DFT results

Within HISS, lanthanum-site germanium in A-lanthanum(III) oxide (total magnetization (μB): 0 for q = -1, 1 for q = -2) (remark: one charge is never the lowest (negative U)) is found to have a total mass-weighted distortion ΔQ (-1/-2) of 7.70 amu^½ Å and a ΔR_max between charge states -1 and -2 of 0.88 Å.
Within RPBE//r²SCAN+rVV10, the reaction O-SiH3* + MeNH2 → O-SiH2(NHMe)* + H2 (co-reactant's ligand exchange; following O-H* + SiH3(NiPr2) → O-SiH3* + HNiPr2; the grafted Si is bonded to one O of the surface) on α-cristobalite SiO2(101) with a single-silanol surface concentration of 4.9 × 10¹⁴ cm⁻² (simulation box cross-sectional area: 1.63 nm2) (remark: r2SCAN+rVV10 missed its lab check on barriers; a higher saddle may lie on the way) is found to have an activation energy from the adsorbed state of 1.30 eV, a ΔE‡ relative to separated reactants of 0.95 eV and a reverse barrier height measured from the adsorbed product state of 1.50 eV.
Within PBEsol on HSE06 geometries, a lanthanum–lanthanum defect pair (La_Hf–La_Hf) in o-hafnium dioxide (Pca21) (charge -1, spin 1/2, about C1 symmetry, nucleus: La with 8 O at 2.21 to 3.02 Å, part of the defect, 4.72 Å from the atom with the most spin) (remark: this charge is never the stable one; the defect's images may have set the spin's place; the electron may be partly the host's own) is found to have a Voronoi spin population of the atom of 0.012 electrons.
A Mo atom (bonded to 1 O at 2.21 Å, 9 Mo at 2.59 to 3.25 Å and 1 Al at 2.75 Å; bonded to the added Al; in the electrode's outer plane) at Al on Mo's site (1.0 Å outside the electrode's outer plane) in a stack of amorphous Al2O3 layer between (110)-oriented molybdenum electrodes with an additional 6.2 oxygen atoms per square nanometre was studied in r²SCAN ΔSCF (remark: atoms' shifts narrowly missed their lab check; one small model of the interface; the stack has a lower, rebuilt form), where its Fermi-level-referenced Mo 3d5/2 binding energy (calibrated with one measured line) equals 227.81 eV and its Mo 3d XPS chemical shift from the mean line of the electrode interior in the defect-free stack equals -0.26 eV.
Within PBEsol on r²SCAN geometries, an extra Y atom in amorphous SiOCN with 11% H (charge +1, mean over cells) (remark: not checked against measurements; the glass is a bond-switching model; an electronic state is unsure; a lower path may be missing) is found to have an activation barrier for moving 10 Å from the ground-state site of 3.34 eV.
Within HSE06-D3(BJ)//r²SCAN+rVV10, the etch step *Al + *NH + HF(g) + HF(g) → *Al-F + *NH-H + HF(g) (HF splitting its H-F bond over Al and NH, with a second HF as the proton's relay) on AlN(10-10) with each topmost Al capped by one OH and each topmost N by one H (simulation box with 0.93 nm² in-plane area) (remark: not checked against measurements; a higher saddle may lie on the way; other bonds change too; the saddle covers only a later part of the step; the surface is metastable, as it has a lower form) is found to have an activation energy from the adsorbed state of 0.85 eV, an E(TS) − E(separated reactants) of -0.61 eV and an overall activation barrier including desorption (largest uphill energy difference from any state to a later one) of 1.50 eV.
Within PBEsol on HSE06 geometries, Si on B's site next to a vacancy of N in BN (F-43m) (charge 0, spin 1, about C3v symmetry, nucleus: B with 3 N at 1.54 to 1.56 Å and 1 Si at 2.18 Å, 2.18 Å from the atom with the most spin, mean of 3 alike) is found to have an a_iso(¹¹B) of 71.7 MHz, a ¹¹B anisotropic hyperfine constant b (A∥ = a + 2b) of 12.4 MHz, a ¹¹B nuclear quadrupole coupling eQV_zz/h of 0.43 MHz and a Voronoi spin population of the atom of 0.335 electrons.
Within DD-RSH-CAM, boron in an interstitial position in AlAs8Ga7 (F-43m) (ordered alloy) (remark: a lower state may be missing; a charge may not be stable; the guest may have taken a host atom's site; this method missed its lab check) is found to have a highest stable charge state of 3 e.